Simulation summary

When Ga on Si's site near the interface of Si3N4 on the polar faces of Al0.25Ga0.75N (3.7 Å into the amorphous Si3N4 from interface 2, the N face, (000-1), of Al0.25Ga0.75N against Si3N4, at a site bonded to 4 N) is calculated with HISS (remark: one site in one model; shallow levels aren't counted), the equilibrium defect charge state across the full band gap of Al0.25Ga0.75N is -1 e. When the Ga_Al centre near the interface of Al2O3-capped Al0.25Ga0.75N(0001) (interface 2 between Al0.25Ga0.75N (N face, (000-1)) and amorphous Al2O3, 0.9 Å into the Al2O3, mixed site with 1 N and 3 O neighbours) is calculated with DFT-HSE06 (remark: one site in one model; shallow levels aren't counted), the equilibrium defect charge state across the full band gap of Al0.25Ga0.75N is 0.00 e.